We ran DFT-HSE06 on Nb1 Ti5 (space group P6/mmm) (remark: doubtful: the cell and its end members may not have kept one structure) and found that its alloy formation energy referenced to the P6/mmm phases of titanium and niobium is 30.68 meV atom⁻¹.